Computed values

crystal  functional  remark  minimum energy thermochemically required for the reaction at 0 K [eV]
process e⁻ + HfCl(OH) → HfCl + OH⁻ (dissociative attachment, gas phase)  CCSD(T)//ωB97X-D3(BJ)  not checked against measurements; the spin-orbit correction may lower a closed shell slightly too much  4.04
gas-phase dissociative electron attachment e⁻ + SnMe3(vinyl) → SnMe3⁻ + C2H3  CCSD(T)//ωB97X-D3(BJ)  not checked against measurements  1.74